First-principles data

- 2H-MoSeS in P6_3mc: r²SCAN+rVV10 mass per unit volume 5.88 g cm⁻³, energy above the convex hull of competing phases 12 meV atom⁻¹, E_coh per atom 4.79 eV atom⁻¹